## cubic Ba4P4Ti (P-43n, No. 218)
HSE06 results
magnetic moment: 0.0 μ_B/atom